DFT results

Compound, Symmetry, Functional, Volume per atom [Å³/atom]
ordered Mg0.25Cd0.25Zn0.5, Cmmm, MACE-MPA-0 (machine-learned potential), 19